Cu5Al4 (I4/mmm), -2% uniaxial strain along [100] | DFT (LDA) | electronic density of states near the Fermi level (within about 0.2 eV) 0.324 states/eV per atom
NbW₆Mo (No. 123) | optB86b-vdW | electronic density of states near the Fermi level (within about 0.2 eV) 0.393 states/eV per atom
Zr2Sn3Se10 (C2/m), +1.6% uniaxial strain along [010] | r²SCAN+D3(BJ) | lattice constant a 13.96 angstrom | length of lattice vector b 3.865 angstrom | lattice parameter c 14.68 angstrom | density 5.574 g cm⁻³ | avg. NN distance rNN 2.687 angstrom | shortest Zr–neighbor distance in the first coordination shell 2.640 angstrom
HfSn₄Se₁₀ (No. 164), +1.5% biaxial (0001) strain at constant perpendicular cell length | rev-vdW-DF2 | electron effective mass m* 0.41 m_0